First-principles data

Formula, Method, Remark, Result
single W adatom on Cu(111) with 0.25 ML Ta substituted into the top layer, r2SCAN+rVV10, "a lower site may have been missed; the adatom is metastable, as it's lower once it enters or rearranges the surface; the adatom is partly embedded, or the surface buckles under it; the added element's arrangement is assumed", distance to the nearest Ta atom (at its lowest site) 2.29 Å; height above the clean surface's outermost atom (at its lowest site) 1.55 Å; Bader charge (at its lowest site) 0.06 e; magnitude of its Hirshfeld spin moment (at its lowest site) 0.54 μB
a single Ga adatom on Ta(110), r2SCAN+rVV10, -, distance to the nearest Ta atom (at its lowest site) 2.58 Å; height above the clean surface's outermost atom (at its lowest site) 1.80 Å; Bader charge (at its lowest site) -0.43 e; magnitude of its Hirshfeld spin moment (at its lowest site) 0.00 μB
isolated V adatom on clean Ta-terminated θ-TaN(0001), rev-vdW-DF2, -, distance to the nearest Ta atom (at the easiest hop's saddle) 2.55 Å; height above the clean surface's outermost atom (at the easiest hop's saddle) 2.02 Å; Bader charge (at the easiest hop's saddle) 0.15 e; magnitude of its Hirshfeld spin moment (at the easiest hop's saddle) 2.44 μB